DFT results

| crystal | system | functional | remark | result |
|---|---|---|---|---|
| an isolated pair of neutral C and Zr atoms | lowest electronic state found, spin-unrestricted | scalar-relativistic PBE0 | unlike r2SCAN's | net unpaired electron count at an internuclear distance of 0.35 Å 2; net unpaired electron count at an internuclear distance of 0.5 Å 2; net unpaired electron count at an internuclear distance of 0.6 Å 2; net unpaired electron count at an internuclear distance of 1 Å 0.00 |
| isolated neutral Sr–La atom pair | lowest-energy spin-unrestricted solution found | scalar-relativistic r2SCAN | spin-contaminated, so the true ground state's may differ | net unpaired electron count at an internuclear distance of 2.4 Å 3; net unpaired electron count at an internuclear distance of 2.6 Å 3; net unpaired electron count at an internuclear distance of 2.8 Å 3; net unpaired electron count at an internuclear distance of 3 Å 3 |